Computed values

crystal; symmetry; case; functional; remark; highest-frequency Γ mode without LO–TO splitting [cm-1]
ordered In0.75Ga0.25Se; Cmcm, No. 63; -; DFT (PBEsol); without LO-TO splitting; 250
MgCd5Te6; C222; +1.5% shear strain between [010] and [001]; r2SCAN meta-GGA; without LO-TO splitting; 248
AgCuZnGeTe4; I-4, No. 82; -; MACE-MPA-0 (machine-learned potential); without LO-TO splitting; 191
CaPdBi; F-43m; -; DFT-LDA; without LO-TO splitting; 195
ZrPtPdMg; F-43m, No. 216; -; HSE03; without LO-TO splitting; 266
MgPo; F-43m, No. 216; -; HSE06 hybrid DFT; without LO-TO splitting; 220
Hf2RhAu3; P4mm, No. 99; +1% [110] uniaxial strain; DFT (PBEsol); without LO-TO splitting; 170
LaFe2Ge2; I4/mmm, No. 139; +1.6% [100] uniaxial strain, lateral dimensions fixed; MACE-MPA-0 (machine-learned potential); without LO-TO splitting; 252
Y2S2Te; P-3m1, No. 164; -; optB88-vdW; without LO-TO splitting; 290
PoGa2S4; I4/m, No. 87; (001)-plane biaxial strain: +3.6%, cell clamped out of plane; r2SCAN meta-GGA; without LO-TO splitting; 398
InGaPSb; P3m1, No. 156; (0001)-plane biaxial strain: -3%; DFT (PBEsol); without LO-TO splitting; 306
In2Te; R-3m; at 2 GPa; MACE-MPA-0 (machine-learned potential); without LO-TO splitting; 119
TiRuCoGa; F-43m, No. 216; -; HSE06 hybrid DFT; without LO-TO splitting; 274
Zn2PN3; Cmc21, No. 36; +2% [100] uniaxial strain, lateral dimensions fixed; r2SCAN meta-GGA; without LO-TO splitting; 967
SrAuAs; P-6m2, No. 187; lattice parameters set to SrAuP values; r2SCAN meta-GGA; without LO-TO splitting; 201
Cs3Rb2LiSb2; R-3m, No. 166; -; SevenNet-0+D3(BJ) (machine-learned potential); without LO-TO splitting; 257
TiCo3B; Pm-3m, No. 221; -; BEEF-vdW; without LO-TO splitting; 727
ScAg2Al3; P6/mmm, No. 191; -; HSE06 hybrid DFT; without LO-TO splitting; 461
Ga3PAs2; Imm2, No. 44; -; DFT (PBEsol); without LO-TO splitting; 354
B2Al3P3Sb2; R3m, No. 160; -; r2SCAN meta-GGA; without LO-TO splitting; 671
GaAl2P3; C222; -; DFT (PBEsol); without LO-TO splitting; 444
AuIn; I41/amd, No. 141; -; HSE06 hybrid DFT; without LO-TO splitting; 139
PbCdS2; Amm2, No. 38; -; r2SCAN+rVV10; without LO-TO splitting; 249
ordered Sc0.4Ga0.6N; Imm2, No. 44; -; DFT (PBEsol); without LO-TO splitting; 670